Formula; Symmetry; System; Method; Result
tetragonal calcium rhodium zinc silicide (CaRh2ZnSi); I4mm, tetragonal; 5 GPa; PET-MAD-S 1.6 (machine-learned potential); lowest optical phonon at the zone centre (negative if imaginary) 137.0 cm⁻¹
trigonal thallium lead gallium fluoride (TlPbGaF6); P3, trigonal; -; r2SCAN; lowest optical phonon at the zone centre (negative if imaginary) 57.96 cm⁻¹
rock-salt TiN; Fm-3m, cubic; -2% isotropic strain within the (111) plane; GFN1-xTB (tight binding); lowest optical phonon at the zone centre (negative if imaginary) 304.3 cm⁻¹
monoclinic CsRb3K2Tl2Te4; Pm, monoclinic; -; PBEsol; "lowest optical phonon at the zone centre (negative if imaginary) 15.88 cm⁻¹; mean electronic relative permittivity 4.997; long-wavelength refractive index (mean over directions) 2.235"